DFT results

Compound, Symmetry, System, Theory, Remark, Result
scandium indium aluminum nitride (ScInAlN3), "P3m1, #156", under 8 GPa pressure, r²SCAN, without LO-TO splitting, top zone-centre optical mode 711 cm-1
Y2OS2, Ibam, -, r²SCAN, -, density ρ 4.408 g/cm3; avg. NN distance r_NN 2.442 Å; a-axis lattice constant 6.572 Å; cell parameter along the b axis 10.59 Å; lattice constant c 5.587 Å; average bond length from Y to its 2 closest atoms 2.259 Å
TaHfInC, P-3m1, -, LDA, -, mean density of states in a window of roughly ±0.2 eV centred on E_F 0.259 states/eV per atom
intermetallic Y2Ru2Zn, "Immm, #71", sheared by +1.2% between the [010] and [100] axes, PET-MAD-S 1.6 (machine-learned potential), without LO-TO splitting, top zone-centre optical mode 209 cm-1
bixbyite In2O3, "Ia-3, #206", "+2.4% biaxial strain in (001), no Poisson relaxation", GGA-PBEsol, -, "average in-plane normal stress (+ tensile, − compressive) 7.683 GPa"
Al2PSb, "P3m1, #156", under 2 GPa pressure, GGA-PBEsol, -, calculated band-gap energy 0.33 eV
NaLi2Se2S7, Imm2, -, HSE06, doubtful: the cell and its end members may not have kept one structure, alloy formation enthalpy from the Imm2 parent compounds NaLi2Se9 and NaLi2S9 7.231 meV per atom
intermetallic La3Al, "Pm-3m, #221", -, GGA-PBEsol, -, E_form -0.20 eV atom⁻¹